DFT results

crystal  space group  system  method  remark  result  experimental value
Ga4AlBi5  Imm2  -  PET-OMat-S (machine-learned potential)  without LO-TO splitting  maximum zone-center phonon frequency (no LO-TO splitting) 266 1/cm  -
AlBSbAs  Pm  -  MACE-MPA-0 (machine-learned potential)  -  ΔHf 0.12 eV/atom  -
ordered Zr0.5Ti0.5Si2  Amm2  -  PBEsol  -  electronic DOS in a window of about ±0.2 eV centered on the Fermi energy 0.231 states/eV per atom  -
Cu2WP2Cl2  Fmm2  freestanding sheet, 3 layers  PBE+D3(BJ)  -  cleavage energy 0.46 J/m²  -
TiMoCS  P-6m2  -  PBE  -  length of lattice vector a 3.213 Å; lattice parameter c 11.36 Å; ρ_calc 6.144 g cm⁻³; ⟨dNN⟩ 2.246 Å; shortest interatomic distance 2.136 Å  -
löllingite (FeAs2)  -  (100) surface plane, 15.8 Å film  SCAN  doubtful  vacuum work function 4.87 eV  -
Ga3As2Sb  Cm  Sb_As^{0} center (site 1 of 4), 36-atom cell  r2SCAN0  -  theoretical maximum gap around the Fermi energy 2.065 eV; theoretical HOMO-LUMO gap 2.065 eV  -
Y2TaNbO8  C2  -  optB86b-vdW  doubtful: it includes the strain energy of another functional's geometry  enthalpy of mixing ΔH_mix from the C2/c end members YTaO4 and YNbO4 0.304 meV per atom  -
rutile GeO2  P42/mnm  (100) surface, 8.9 Å film  rigid-ion Morse (force field)  -  surface energy σ 2.10 J/m²  -
CdSnP2  R3m  (11-20) surface plane, 8.5 Å film  MACE-MPA-0 (machine-learned potential)  -  surface energy σ 0.40 J/m²  -
TiSe  Pnma  (100) surface, 16.0 Å film  PBEsol  doubtful: the cells may differ in a second way, such as a distortion that only some of them made, so their differences needn't come from the stated change  electronic DOS in a window of about ±0.2 eV centered on the Fermi energy 0.854 states/eV per atom  -
ScHf3  P63/mmc  -  PBE  -  electronic DOS in a window of about ±0.4 eV centered on the Fermi energy 0.906 states/eV per atom  -
WC-type TaN  -  -  PBE  -  ΔHf -1.15 eV/atom  TaN (phase not stated): formation enthalpy -252.4 kJ/mol, or -1.308 eV/atom (298 K)
Ga2BP3  Pm  Zn substituting for Ga (site 4 of 4), 1 in 8  PET-OMAD-S (machine-learned potential)  -  substitution energy 0.66 eV  -
rock-salt RbBr  -  (110) surface plane, 9.9 Å film  r2SCAN+D4  -  E_vac − E_CBM 1.24 eV  -
BeFeNiSi  F-43m  -  PBEsol  -  length of lattice vector a 5.348 Å; ρ_calc 6.584 g cm⁻³; ⟨dNN⟩ 2.316 Å; shortest interatomic distance 2.316 Å  -